First-principles data

Within DFT (PBEsol), Ta randomly substituted for Al in intermetallic RuAl (Pm-3m) (11.8 defects per 100 lattice sites, i.e. 24% of the Al sublattice) is found to have a Fermi-level DOS per atom of 0.55 states/(eV atom). Within RPBE on rescaled r2SCAN geometries, a self-supporting film (orientation (111), thickness 5 nm) of Au (Fm-3m) (number of atomic layers N = 21) is found to have a Fermi-level DOS per atom of 0.298 states/(eV atom).